When Cl6 Cs1 In2 K1 (R3, #146) is calculated with PBEsol+D3, the heat of formation is -1.82 eV per atom.
When O1 Y3 (P6_322, #182) is calculated with optB86b-vdW (remark: doubtful: it includes the strain energy of another functional's geometry), the heat of formation is -1.53 eV per atom.
When Co1 Cu2 Fe2 (P2/m, #10) is calculated with MS-B86bl (remark: doubtful: it includes the strain energy of another functional's geometry), the heat of formation is 0.09 eV per atom.
We ran r²SCAN+SOC on Al2 Ir1 Mg4 Pt1 (P-6m2, #187) and found that its heat of formation is -0.65 eV per atom.